Si-I, substitutional Gd (Gd(Si)) | DFT-HSE06 (remark: not converged with the cell's size; a charge may not be stable; unreliable, as a larger cell changes the relaxation energy greatly; not checked against measurements) | lattice relaxation energy for hole capture by the -1 charge state 0.21 eV
ordered Hf0.5Zr0.5O2 (Pc), Ta replacing Hf next to H in an interstitial position (Ta(Hf)–H(i)), total magnetization (μB): 1 for q = -1, 0 for q = -2, metastable minimum for q = -2 | DFT-HSE06 (remark: a lower electronic state was found; such values missed their lab check) | energy released on relaxing charge state -1 from the equilibrium geometry of charge state -2 to its own 1.28 eV | HR factor, q = -1, starting at the q = -2 geometry 55 | effective phonon frequency ħΩ for charge state -1 in the -1/-2 configuration coordinate diagram 19 meV | energy released on relaxing charge state -2 from the equilibrium geometry of charge state -1 to its own 1.05 eV | HR factor, q = -2, starting at the q = -1 geometry 38 | effective phonon frequency ħΩ for charge state -2 in the -1/-2 configuration coordinate diagram 22 meV